* Cs2CrCl4 [I4/mmm]: PBEsol formation energy -1.62 eV per atom